compound, space group, system, method, remark, calculated electronic band gap [eV]
indium titanium nitride In2TiN3, Cmmm, -, r2SCAN, -, 0.0
HfGeSn2Se8, P-1, in the HfZrSn2Se8 lattice, HSE06+D3(BJ), doubtful, 0.3
SiSn, P4122, -, B1WC, -, 0.7
Ti3MoRu3Co intermetallic, P4mm, under biaxial strain of +3% in the (100) plane, TM, -, 0.0
In5Sn2 intermetallic, C2/m, +1.5% axial strain along [100] at fixed cross-section, r2SCAN, -, 0.0
FeNi3Pt4 intermetallic, I4/mmm, -, PBEsol+DMFT, -, 0.0
Cs2SnI6, Fm-3m, -, PBEsol, -, 0.0
cesium gold copper telluride Cs2AuCuTe2, C2/m, -, HSE06, -, 2.4